Within HISS, N on Si's site next to a vacancy of Si in diamond cubic Si (Fd-3m) (net spin 0 μB at charge +1 and 1 μB at charge 0) (remark: such values missed their lab check) is found to have a relaxation energy (charge +1, from the geometry of charge 0) of 0.20 eV, a Huang Rhys factor (charge +1, from the geometry of charge 0) of 15, an effective phonon energy (charge +1, along the +1/0 configuration coordinate) of 13 meV, a relaxation energy (charge 0, from the geometry of charge +1) of 0.15 eV, a Huang Rhys factor (charge 0, from the geometry of charge +1) of 10 and an effective phonon energy (charge 0, along the +1/0 configuration coordinate) of 15 meV. The point defect Fe_Ga in GaN (total magnetic moment 5 μB for q = 0 and 4 μB for q = -1) was studied in HSE06 (remark: this level is far from its measurements; such values missed their lab check), where its relaxation energy (charge 0, from the geometry of charge -1) equals 0.55 eV, its Huang Rhys factor (charge 0, from the geometry of charge -1) equals 7.5, its effective phonon energy (charge 0, along the 0/-1 configuration coordinate) equals 68 meV, its relaxation energy (charge -1, from the geometry of charge 0) equals 0.53 eV, its Huang Rhys factor (charge -1, from the geometry of charge 0) equals 7.6 and its effective phonon energy (charge -1, along the 0/-1 configuration coordinate) equals 64 meV. The point defect Cr_Si in beta-Si3N4 (total magnetic moment 3 μB for q = -1 and 4 μB for q = -2) was studied in r2SCAN (remark: such values missed their lab check), where its relaxation energy (charge -1, from the geometry of charge -2) equals 0.71 eV, its Huang Rhys factor (charge -1, from the geometry of charge -2) equals 11, its effective phonon energy (charge -1, along the -1/-2 configuration coordinate) equals 55 meV, its relaxation energy (charge -2, from the geometry of charge -1) equals 0.67 eV, its Huang Rhys factor (charge -2, from the geometry of charge -1) equals 11 and its effective phonon energy (charge -2, along the -1/-2 configuration coordinate) equals 52 meV. A nearest-neighbor F_i–H_i pair in monoclinic HfO2 (P2_1/c, No. 14) (net magnetization 1 μB (q = -1), 0 μB (q = -2), metastable geometry for q = -2) was studied in r2SCAN (remark: one charge is never the lowest (negative U); the pair isn't bound at some charges; one charge would lose its carrier to a band; from an extrapolated curve; such values missed their lab check), where its relaxation energy (charge -2, from the geometry of charge -1) equals 0.35 eV and its Huang Rhys factor (charge -2, from the geometry of charge -1) equals 6.8. The point defect N_O in alpha-quartz SiO2 (P3_221, No. 154) (total magnetic moment 1 μB for q = 0 and 0 μB for q = -1) was studied in r2SCAN (remark: such values missed their lab check), where its relaxation energy (charge 0, from the geometry of charge -1) equals 1.23 eV, its Huang Rhys factor (charge 0, from the geometry of charge -1) equals 20, its effective phonon energy (charge 0, along the 0/-1 configuration coordinate) equals 50 meV, its relaxation energy (charge -1, from the geometry of charge 0) equals 1.30 eV, its Huang Rhys factor (charge -1, from the geometry of charge 0) equals 20 and its effective phonon energy (charge -1, along the 0/-1 configuration coordinate) equals 56 meV. Mg on Si's site in 4H-SiC (P63mc) (on the quasi-cubic site of Si, net spin 3 μB at charge +1 and 2 μB at charge 0) was studied in DD-r2SCAN (remark: such values missed their lab check), where its relaxation energy (charge +1, from the geometry of charge 0) equals 0.32 eV, its Huang Rhys factor (charge +1, from the geometry of charge 0) equals 4.7, its effective phonon energy (charge +1, along the +1/0 configuration coordinate) equals 57 meV, its relaxation energy (charge 0, from the geometry of charge +1) equals 0.36 eV, its Huang Rhys factor (charge 0, from the geometry of charge +1) equals 4.9 and its effective phonon energy (charge 0, along the +1/0 configuration coordinate) equals 64 meV. Y on Al's site in alpha-Al2O3 (R-3c) (net spin 1 μB at charge +1 and 0 μB at charge 0) was studied in HSE06 (remark: from an extrapolated curve; such values missed their lab check), where its relaxation energy (charge +1, from the geometry of charge 0) equals 1.28 eV and its Huang Rhys factor (charge +1, from the geometry of charge 0) equals 23. Within r2SCAN, Y on La's site in hexagonal La2O3 (P-3m1) (net spin 0 μB at charge 0 and 1 μB at charge -1) (remark: one charge would lose its carrier to a band; from an extrapolated curve; such values missed their lab check) is found to have a relaxation energy (charge -1, from the geometry of charge 0) of 0.71 eV and a Huang Rhys factor (charge -1, from the geometry of charge 0) of 24. Within HISS, a vacancy of Zn next to interstitial H in InGaZnO4 (P2/m) (with its cations ordered, net spin 1 μB at charge +2 and 0 μB at charge +1) (remark: such values missed their lab check) is found to have a relaxation energy (charge +2, from the geometry of charge +1) of 1.15 eV, a Huang Rhys factor (charge +2, from the geometry of charge +1) of 36, an effective phonon energy (charge +2, along the +2/+1 configuration coordinate) of 28 meV, a relaxation energy (charge +1, from the geometry of charge +2) of 1.41 eV, a Huang Rhys factor (charge +1, from the geometry of charge +2) of 40 and an effective phonon energy (charge +1, along the +2/+1 configuration coordinate) of 31 meV. Co on Ge's site in diamond-cubic Ge (Fd-3m) (net spin 1 μB at charge 0 and 2 μB at charge -1) was studied in DD-r2SCAN (remark: may be a broken-symmetry spin state; depends on the cell's size; such values missed their lab check), where its relaxation energy (charge 0, from the geometry of charge -1) equals 0.03 eV, its Huang Rhys factor (charge 0, from the geometry of charge -1) equals 3.0, its effective phonon energy (charge 0, along the 0/-1 configuration coordinate) equals 9 meV, its relaxation energy (charge -1, from the geometry of charge 0) equals 0.03 eV, its Huang Rhys factor (charge -1, from the geometry of charge 0) equals 3.2 and its effective phonon energy (charge -1, along the 0/-1 configuration coordinate) equals 11 meV. The point defect Re_Zr in monoclinic ZrO2 (net magnetization 2 μB (q = -1), 1 μB (q = -2), metastable geometry for q = -1) was studied in DD-r2SCAN (remark: one charge is never the lowest (negative U); the spin is unsure; such values missed their lab check), where its relaxation energy (charge -1, from the geometry of charge -2) equals 1.04 eV, its Huang Rhys factor (charge -1, from the geometry of charge -2) equals 36, its effective phonon energy (charge -1, along the -1/-2 configuration coordinate) equals 23 meV, its relaxation energy (charge -2, from the geometry of charge -1) equals 0.93 eV, its Huang Rhys factor (charge -2, from the geometry of charge -1) equals 28 and its effective phonon energy (charge -2, along the -1/-2 configuration coordinate) equals 26 meV.